{"compound": "BaCd₂P₂", "space_group": "P3̄m1, trigonal", "system": "biaxial ε∥ = +1.6%, (0001) plane", "method": "PET-OMat-S (machine-learned potential)", "E(ε) − E(0) [meV/atom]": 4.039, "average in-plane stress (tensile positive) [GPa]": 1.464}
{"compound": "In₂GaSb₃", "space_group": "Imm2, orthorhombic", "system": "+2.4% uniaxial strain parallel to [100]", "method": "PET-OMat-S (machine-learned potential)", "E(ε) − E(0) [meV/atom]": 3.050, "uniaxial tensile stress (negative in compression) [GPa]": 1.205}
{"compound": "LuNi₂ Laves phase", "space_group": "Fd3̄m, cubic", "system": "ε = +1.6% along [001], all other strain components zero", "method": "PET-OMAD-S (machine-learned potential)", "E(ε) − E(0) [meV/atom]": 2.097, "uniaxial tensile stress (negative in compression) [GPa]": 2.909}
{"compound": "rock-salt YN", "space_group": "Fm-3m", "system": "-0.8% biaxial strain in the (001) plane", "method": "SCAN", "E(ε) − E(0) [meV/atom]": 1.715, "average in-plane stress (tensile positive) [GPa]": -3.227}